Calculated properties

wurtzite aluminium nitride in P63mc, no. 186, vacancy-C pair (V_N–C_N), charge +1, spin 1/2, about Cs symmetry, nucleus: Al with 2 N at 1.84 Å and 1 C at 1.85 Å, 3.47 Å from the atom with the most spin | DFT-HSE06 (remark: the isotropic part lacks core polarization) | ²⁷Al principal hyperfine constant A_ii (smallest in magnitude): -14.0 MHz | intermediate-magnitude principal value of the ²⁷Al hyperfine tensor: -24.4 MHz | largest-magnitude principal component of A(²⁷Al): -26.8 MHz
α-Al2O3 in R-3c, interstitial C, charge +1, spin 1/2, about C1 symmetry, nucleus: Al with 6 O at 1.82 to 2.11 Å, 2.77 Å from the atom with the most spin | DFT-HSE06 (remark: this charge is never the stable one; the isotropic part lacks core polarization) | ²⁷Al principal hyperfine constant A_ii (smallest in magnitude): 26.8 MHz | intermediate-magnitude principal value of the ²⁷Al hyperfine tensor: 27.2 MHz | largest-magnitude principal component of A(²⁷Al): 32.5 MHz